When Al$_{3}$Nb (Pm$\bar{3}$m) is calculated with GGA-PBEsol, the spectral reflectance at 589 nm is 52.90 %, the RI at 589 nm is 2.002, the imaginary refractive index (589 nm) is 2.827, the RI at 193 nm is 1.584 and the imaginary refractive index (193 nm) is 3.048.
We ran GGA-PBEsol on GaTaHfC (P$\bar{3}$m1) and found that its spectral reflectance at 589 nm is 48.74 %, its RI at 589 nm is 3.539, its imaginary refractive index (589 nm) is 2.648, its RI at 193 nm is 2.049 and its imaginary refractive index (193 nm) is 2.174.
When Sr2Rh2GeSi (P4mm) is calculated with AM05, the spectral reflectance at 589 nm is 42.72 %, the RI at 589 nm is 2.100, the imaginary refractive index (589 nm) is 2.248, the RI at 193 nm is 1.396 and the imaginary refractive index (193 nm) is 1.401.
When post-perovskite MgGeO$_{3}$ is calculated with HSE06+BSE, the spectral reflectance at 589 nm is 10.04 % and the RI at 589 nm is 1.927. Measurements on MgGeO3 (phase not stated) find a refractive index of 1.755 (at 589 nm, middle principal value).
When Sn$_{2}$AlNi$_{3}$ (P4/mmm) (at a pressure of 2.5 GPa) is calculated with rSCAN, the spectral reflectance at 589 nm is 53.52 %, the RI at 589 nm is 2.505, the imaginary refractive index (589 nm) is 3.045, the RI at 193 nm is 1.308 and the imaginary refractive index (193 nm) is 2.676.
When TiZr$_{2}$NbN$_{2}$ (Amm2) (using the HfZr$_{2}$TiN$_{2}$ cell parameters) is calculated with r²SCAN, the spectral reflectance at 589 nm is 49.71 %, the RI at 589 nm is 3.325, the imaginary refractive index (589 nm) is 2.782, the RI at 193 nm is 1.723 and the imaginary refractive index (193 nm) is 2.142.
We ran r²SCAN on Ag$_{3}$FeF$_{7}$ (Cmmm) and found that its spectral reflectance at 589 nm is 10.04 %, its RI at 589 nm is 1.359, its imaginary refractive index (589 nm) is 0.691, its RI at 193 nm is 1.636 and its imaginary refractive index (193 nm) is 0.478.
We ran r²SCAN on Au8Al (C2/m) and found that its spectral reflectance at 589 nm is 71.42 %, its RI at 589 nm is 0.905, its imaginary refractive index (589 nm) is 3.005, its RI at 193 nm is 1.666 and its imaginary refractive index (193 nm) is 1.400.
We ran SCAN on AlPtCoTi (F$\bar{4}$3m) and found that its spectral reflectance at 589 nm is 48.54 %, its RI at 589 nm is 4.847, its imaginary refractive index (589 nm) is 1.868, its RI at 193 nm is 2.256 and its imaginary refractive index (193 nm) is 2.568.
We ran GGA-PBEsol on Au$_{5}$Pd$_{4}$ (C2/m) and found that its spectral reflectance at 589 nm is 62.11 % and its imaginary refractive index (193 nm) is 1.571.
We ran r²SCAN on Fe6CoNi (P-6m2) and found that its spectral reflectance at 589 nm is 59.52 %, its RI at 589 nm is 3.046, its imaginary refractive index (589 nm) is 3.706, its RI at 193 nm is 0.944 and its imaginary refractive index (193 nm) is 1.662.
We ran r²SCAN on Cu5Al2 (I4/mmm) (at 2.5 GPa) and found that its spectral reflectance at 589 nm is 70.93 %, its RI at 589 nm is 1.127, its imaginary refractive index (589 nm) is 3.315, its RI at 193 nm is 1.248 and its imaginary refractive index (193 nm) is 1.920.